{"compound": "RbAgTe", "space_group": "Pmma", "method": "r²SCAN", "heat of formation [eV atom⁻¹]": -0.72}